Calculated properties

formula, symmetry, functional, remark, formation energy [eV per atom]
BaNCOCl, P21/m, DFT-PBE, -, -1.62
orthorhombic Y2In3N5, Immm, DFT (LDA), doubtful: it includes the strain energy of another functional's geometry, -0.83